DFT results

CaPd₂P₄ (calcium palladium phosphide) [I4/mmm] by r2SCAN meta-GGA -> volume 18.9 Å3/atom
intermetallic Ti₂Ru [P3̄m1] by WC -> volume 14.8 Å3/atom
LiSrZnF₆ (lithium strontium zinc fluoride) [P312], under biaxial strain of -0.75% in the (0001) plane by DFT (PBEsol) -> volume 13.2 Å3/atom
Sn₄S₇Te [R3m] by r2SCAN meta-GGA -> volume 25.0 Å3/atom
Cs3RbPd2Te4 [C2], at 1 GPa by DFT-LDA -> volume 33.7 Å3/atom
intermetallic HfPdCuIn [Imm2] by PET-OMAD-S (machine-learned potential) -> volume 16.6 Å3/atom
BaMg [Fd-3m] by DFT (PBEsol) -> volume 34.4 Å3/atom
intermetallic TiRu₂RhAl₂ [P2/m] by MACE-MPA-0 (machine-learned potential) -> volume 13.9 Å3/atom